Compound & Space group & Case & Theory & Remark & ω_max(Γ) [1/cm] \\
\hline
NiSrSi & P4/nmm & -0.5% (001) biaxial strain & HSE & without LO-TO splitting & 356 \\
CsTiO6Cl & P312 & - & r²SCAN & without LO-TO splitting & 768 \\
AlRu2Nb & Fm-3m & +0.5% [111] uniaxial strain & r²SCAN & without LO-TO splitting & 308 \\
MgCaS2 & P4/mmm & - & LDA & without LO-TO splitting & 330 \\
Li2Ga & Cmcm & +2% uniaxial strain along [010] & LDA & without LO-TO splitting & 445 \\
SrPdTe & F-43m & - & r²SCAN & without LO-TO splitting & 143 \\
Hf2PtS5Se & P3m1 & - & r²SCAN+D3(BJ) & without LO-TO splitting & 337 \\
AgHS & Aem2 & +1.5% biaxial strain in the (100) plane & LDA & doubtful: it relaxed to a cell whose proportions differ from the given one's by over 8%; without LO-TO splitting & 2114 \\
CaOBr & C2/m & - & GGA-PBEsol & without LO-TO splitting & 803 \\
GaHf2Sb3 & P-4m2 & at 3 GPa & GGA-PBEsol & without LO-TO splitting & 213 \\
Ag2BaSiSe4 & I222 & - & GGA-PBEsol & without LO-TO splitting & 406 \\
NbZr2C & Cmcm & - & GGA-PBEsol & without LO-TO splitting & 508 \\
TeS2 & C2 & shear strain of +2.25% between the [001] and [010] directions & r²SCAN+D3(BJ) & doubtful: it relaxed to a cell whose proportions differ from the given one's by over 8%; without LO-TO splitting & 417 \\
Ga3CuAs2Te2 & P-4m2 & - & LDA & without LO-TO splitting & 260 \\
NaGeP & R3m & - & GGA-PBEsol & without LO-TO splitting & 364 \\
CuPN2 & I-42d & - & PET-OMAD-S (machine-learned potential) & without LO-TO splitting & 959 \\
Al3Rh2Ti & P4/mmm & +0.75% (001) biaxial strain & GGA-PBEsol & without LO-TO splitting & 398 \\
ordered PbSnSeTe0.5S0.5 & Cm & -1.6% [010] uniaxial strain & GGA-PBEsol & doubtful: this method may have relaxed the cell to another structure than the given one; without LO-TO splitting & 171 \\
Hf2N2S & I4/mmm & - & SG4 & without LO-TO splitting & 666 \\
TaTi2C2N & P3m1 & - & GGA-PBEsol & without LO-TO splitting & 660 \\
ordered Sr0.5Ca0.5PbO3 & Pmc2_1 & - & SevenNet-0 (machine-learned potential) & without LO-TO splitting & 554 \\
LuBi2O4F & C2/m & - & GGA-PBEsol & without LO-TO splitting & 526 \\
Al2InSc3N6 & P-3m1 & - & GGA-PBEsol & without LO-TO splitting & 714 \\
GaAuSe2 & P4_2/m & - & GGA-PBEsol & without LO-TO splitting & 279 \\